DFT results

When orthorhombic KBiZr$_2$O$_6$ (space group Pmm2, orthorhombic) (uniaxial strain ε = +1.2% along [010]) is calculated with DFT (PBE), the calculated energy band gap is 3.23 eV.

We ran PET-OMAD-S (machine-learned potential) on monoclinic In$_2$AlGaO$_6$ (space group Cm, monoclinic) (biaxial ε$_∥$ = +1.6%, (001) plane) and found that its volume is 11.7 Å^3/atom.

We ran r2SCAN meta-GGA on tetragonal W$_7$Re (space group P$\bar{4}$m2, tetragonal) (remark: doubtful) and found that its density of electronic states g(E) within roughly 0.2 eV on either side of the Fermi level is 0.461 states/eV per atom.

When hexagonal TaWCo$_6$ (space group P$\bar{6}$m2, hexagonal) is calculated with EAM (force field), the C$_{11}$ is 128.1 GPa, the C$_{12}$ is 387.9 GPa, the C$_{13}$ is 144.1 GPa, the C$_{33}$ is 355.1 GPa and the C$_{44}$ is 47.17 GPa.